Simulation summary

monoclinic TlBiP$_{2}$S$_{6}$ (P2$_{1}$, No. 4); r2SCAN+rVV10; shear modulus G: 13 GPa; tensile modulus: 34 GPa
orthorhombic In$_{5}$As$_{3}$Se$_{3}$ (Pmm2, No. 25); r2SCAN+rVV10; shear modulus G: 17 GPa; tensile modulus: 45 GPa
hexagonal GaTe (P63/mmc); r2SCAN+rVV10; shear modulus G: 17 GPa; tensile modulus: 42 GPa
hexagonal thallium(I) orthoborate (P6$_{3}$/m, No. 176); r2SCAN+rVV10; shear modulus G: 14 GPa; tensile modulus: 36 GPa
hexagonal Hf$_{3}$GaC$_{2}$ (P6$_{3}$/mmc, No. 194); r2SCAN meta-GGA; shear modulus G: 130 GPa; tensile modulus: 311 GPa
tetragonal Fe$_{2}$CoPt$_{4}$Cu (P4mm, No. 99); r2SCAN meta-GGA; shear modulus G: 87 GPa; tensile modulus: 232 GPa
TbBr (R-3m); r2SCAN+D4; shear modulus G: 14 GPa; tensile modulus: 36 GPa
monoclinic germanium arsenide; r2SCAN+rVV10; shear modulus G: 25 GPa; tensile modulus: 60 GPa
rhombohedral LiPr$_{2}$Zn$_{16}$ (R3m, No. 160); r2SCAN meta-GGA; shear modulus G: 51 GPa; tensile modulus: 127 GPa
tetragonal AgIn$_{3}$As$_{2}$Se$_{2}$ (P-4m2, No. 115); r2SCAN+rVV10; shear modulus G: 18 GPa; tensile modulus: 50 GPa
triclinic WIn$_{3}$Al$_{8}$Sb$_{12}$ (P1, No. 1); r2SCAN+rVV10; shear modulus G: 21 GPa; tensile modulus: 55 GPa
rhombohedral La$_{2}$Ir$_{7}$ (R-3m, No. 166); r2SCAN meta-GGA; shear modulus G: 67 GPa; tensile modulus: 181 GPa